First-principles data

| Crystal | System | Theory | Remark | ¹⁷O C_Q [MHz] | EFG asymmetry parameter η |
|---|---|---|---|---|---|
| InGaZnO$_4$ (amorphous) | O atom (bonded to 2 Ga and 1 Zn; 3.49 Å from the defect) at an O vacancy (charge 0; the missing O was bonded to 1 In, 1 Ga and 2 Zn; nearest metals In at 1.7 Å, Ga at 1.7 Å, Zn at 2.4 Å, Zn at 2.8 Å and In at 3.6 Å) | r2SCAN | such values missed their lab check; a learned potential made the glass | -5.07 | 0.77 |